First-principles data

At the r2SCAN+D3(BJ) level, the (110) face of rock-salt TaC (space group Fm3̄m) (film thickness 11.0 Å) shows a theoretical band gap of 0.00 eV. According to HSE06@PBE, the (110) face of sphalerite-type CdTe (film thickness 11.5 Å) has a theoretical band gap of 2.01 eV. In experiments on bulk CdTe (cubic, F-43m), the band gap is 1.44 eV (direct). According to PW91, the (100) face of CuAs₂ (space group Pnnm) (film thickness 7.1 Å) has a theoretical band gap of 0.00 eV. At the DFT (PBEsol) level, D019 Zr₃Al shows a theoretical band gap of 0.00 eV. In the lab, Zr3Al (Pm-3m) shows a band gap of 0 eV (a metal, no gap). At the DFT (r2SCAN) level, the (110) surface of L10 CuNi (space group P4/mmm) (8.7 Å film) shows a theoretical band gap of 0.00 eV. At the DFT (r2SCAN) level, the (001) surface of Cd3SSe2 (space group Immm) (17.7 Å film) shows a theoretical band gap of 0.00 eV. At the TPSS level, Mg₃Cd₂Be₃S₈ (space group Cmm2) shows a theoretical band gap of 3.05 eV. At the DFT (r2SCAN) level, the (112̄0) face of wurtzite SiGe (space group P6₃mc) (5.9 Å layer with hydrogen surface passivation) shows a theoretical band gap of 2.46 eV. In the lab, Si0.5Ge0.5 (alloy, amorphous) shows an optical gap of 1.43 eV (film, hydrogenated a-Si,Ge:H, about 50 at.% Ge, magnetron sputtered, Tauc plot).